Calculated properties

| Formula | Case | Functional | Remark | Result |
|---|---|---|---|---|
| gas-phase reaction HfCp2Cl2 + SiH(OSiH3)3 → Hf(Si(OSiH3)3)CpCl2 + CpH | second reactant: a molecular model of a hydride; surface modeled: silica | PW6B95-D3(BJ)//ωB97X-D3(BJ) | not checked against measurements | reaction enthalpy at 298 K 181.3 kJ/mol |
| initially clean Ru(0001) after adsorption of 11.9 Br atoms per nm² | reaction HBr(g) → Br(surface) + 1/2 H2(g), 0.76 nm² surface cell | r2SCAN+rVV10 | this method missed its lab check; a rebuilt layer, which a real surface needn't reach | mean reaction energy (from zero up to this coverage) -1.09 eV |